1. amorphous phase of Ta₄₈Si₁₂C₄₀, generated by melt quenching: DFT (PBEsol) (remark: some light atoms bonded to each other; a learned potential made the glass) typical distance from Si to the nearest atom of the same element 2.94 Å, Si-to-closest-C separation (typ.) 1.99 Å, Si-to-closest-Ta separation (typ.) 2.56 Å, typical distance from C to the nearest atom of the same element 2.75 Å, C-to-closest-Ta separation (typ.) 2.13 Å, typical distance from Ta to the nearest atom of the same element 2.88 Å